First-principles data

## Li₂LuBiS₄ in #12
PBEsol results
transverse sound velocity vt of the polycrystalline aggregate: 2.379 km/s
θD from elastic constants: 290.1 K

## zincblende InN
MACE-MPA-0 (machine-learned potential) results
formation energy from the elements: 0.05 eV per atom
expt.: InN (P63mc): formation enthalpy = -4.2 kcal/mol (298 K)

## zincblende GaP, V_P⁰, supercell of 32 atoms, under gallium-rich conditions
PBEsol+D3 results
remark: doubtful: it includes the strain energy of another functional's geometry
formation energy E_f: 2.76 eV

## Ga₅AlN₄As₂ in #156, O_N (site 2 of 4), 1-in-12 replacement
r2SCAN results
lattice parameter a: 3.457 Å
c: 17.19 Å
mean distance between the dopant and its 4 nearest neighbours: 2.118 Å
lattice volume change on a per-atom basis: 1.060 %

## Ca3AsCl3 in Pm-3m, O substituting for Cl, 1 in 12
LDA results
remark: doubtful
total magnetic moment per cell: 0.000 μB
maximum spin magnetic moment on a single atom: 0.000 μB

## Cs₂PbSnBr₃Cl₃ in #65
LDA results
average electron effective mass: 0.14 m_e

## Fe₇Ni in #65, V_Ni⁰, 32-site supercell
PBEsol results
D(E) averaged from about 0.4 eV below to about 0.4 eV above EF: 1.035 states/eV per atom
spin polarisation of the electronic states near the Fermi level: -1.00 %
total magnetic moment per cell: 67.36 μB
maximum spin magnetic moment on a single atom: 2.482 μB

## Mg2Zn2S3Se in P3m1
PBEsol results
lattice parameter a: 3.941 Å
c: 12.87 Å

## LiOH in P4/nmm, sheet, 3 layers
HSE06@PBE results
calculated minimum vertical band gap: 5.529 eV

## BiSbSeTe₂ in #160, two-dimensional (2D) nanosheet, layer number N = 1
HSE06 results
remark: doubtful
EA: 4.21 eV

## YB₆ in #221, Cᵢ⁰, supercell of 28 atoms, under yttrium-rich conditions
LAK results
remark: doubtful: it includes the strain energy of another functional's geometry
formation energy E_f: 3.47 eV

## Al5In3P4As4 in P1
PBE results
average electron effective mass: 0.11 m_e